Computed values

Within DFT-HSE06, TlGeI3 (R-3, #148) is found to have a min. optical phonon freq. at Γ (imag. as negative) of 13.84 1/cm.
Pd3Cu (Pmm2) was studied in PET-OMAD-S (machine-learned potential), where its min. optical phonon freq. at Γ (imag. as negative) equals 83.45 1/cm.
Within PET-MAD-S 1.6 (machine-learned potential), Zr2ZnAl3 (R-3m, #166) is found to have a min. optical phonon freq. at Γ (imag. as negative) of 125.8 1/cm.
ScCu4Zn (F-43m) was studied in DFT-PBEsol, where its min. optical phonon freq. at Γ (imag. as negative) equals 95.45 1/cm.
Within DFT-r2SCAN, CuCdGaTe3 (Cm, #8) is found to have a min. optical phonon freq. at Γ (imag. as negative) of 40.66 1/cm.
InSn (P4/mmm, #123) (under an applied pressure of 4 GPa) was studied in DFT-PBEsol, where its min. optical phonon freq. at Γ (imag. as negative) equals 32.19 1/cm.
Within HSEsol, Nb4Mo3Pt (Pmmm, #47) is found to have a min. optical phonon freq. at Γ (imag. as negative) of 101.0 1/cm.
Within DFT-r2SCAN, PbMgZn2Se2Te2 (Cm, #8) (cell parameters taken from PbZn2CdSe2Te2) (remark: doubtful: this method may have relaxed the cell to another structure than the given one) is found to have a min. optical phonon freq. at Γ (imag. as negative) of 32.37 1/cm.
Within SevenNet-l3i5 (machine-learned potential), KNa2AuSe2 (Pnnm) is found to have a min. optical phonon freq. at Γ (imag. as negative) of 31.87 1/cm.
Within HSE06+D3(BJ), GeBiTe2Se (C2, #5) ((001) biaxial strain, ε = -1%) is found to have a min. optical phonon freq. at Γ (imag. as negative) of 20.97 1/cm.
Be2Cd2ZnTe5 (R3m) was studied in DFT-PBEsol, where its min. optical phonon freq. at Γ (imag. as negative) equals 25.56 1/cm.
Within MACE-MPA-0 (machine-learned potential), V2ZnN (P63/mmc, #194) is found to have a min. optical phonon freq. at Γ (imag. as negative) of 84.34 1/cm.
Within rVV10, lead(II) oxide (Pnma, #62) (under an applied pressure of 1 GPa) is found to have a min. optical phonon freq. at Γ (imag. as negative) of 16.94 1/cm.
In2CdF4 (I4/mmm, #139) was studied in DFT (LDA), where its min. optical phonon freq. at Γ (imag. as negative) equals 62.44 1/cm.
Within DFT-PBEsol, BaCu2HfS4 (I222, #23) is found to have a min. optical phonon freq. at Γ (imag. as negative) of -29.28 1/cm, a mean clamped-ion dielectric constant of 7.238 and a direction-averaged n(0) of 2.690.
Within DFT-PBEsol, ordered Ga0.4Al0.6P0.8As0.2 (Imm2, #44) (under an applied pressure of 8 GPa) is found to have a min. optical phonon freq. at Γ (imag. as negative) of 67.67 1/cm.
ordered In0.25Ga0.75As0.5Sb0.5 (Amm2, #38) (under an applied pressure of 2 GPa) was studied in DFT-r2SCAN, where its min. optical phonon freq. at Γ (imag. as negative) equals 41.02 1/cm.
CdTi2C (R3m, #160) was studied in HSE12, where its min. optical phonon freq. at Γ (imag. as negative) equals 85.23 1/cm.
Within DFT-PBEsol, Zn4S2SeTe (Cm) is found to have a min. optical phonon freq. at Γ (imag. as negative) of 47.08 1/cm.
GeC (R-3m) (-1.5% biaxial strain in the (0001) plane) was studied in DFT-r2SCAN, where its min. optical phonon freq. at Γ (imag. as negative) equals 142.2 1/cm, its average lattice thermal conductivity at 300 K equals 170.2 W m-1 K-1, its κL perpendicular to c at 300 K equals 182.9 W m-1 K-1, its c-axis lattice thermal conductivity at 300 K equals 144.7 W m-1 K-1 and its isotopically pure lattice thermal conductivity κ_pure at 300 K, averaged over x, y and z equals 271.2 W m-1 K-1.
Within rVV10, BiSbS3 (Pmn21, #31) is found to have a min. optical phonon freq. at Γ (imag. as negative) of 15.82 1/cm.
Within SevenNet-l3i5 (machine-learned potential), PtIrGe2 (Pmc21, #26) is found to have a min. optical phonon freq. at Γ (imag. as negative) of 39.79 1/cm.
Within HSE06+D3(BJ), SiSTe (R-3m) (+1.5% biaxial strain in the (0001) plane, other dimensions held) is found to have a min. optical phonon freq. at Γ (imag. as negative) of 29.11 1/cm.
Within DFT-PBEsol, C54 titanium digermanide (Fddd, #70) ((100) biaxial strain, ε = +1%) is found to have a min. optical phonon freq. at Γ (imag. as negative) of 94.45 1/cm.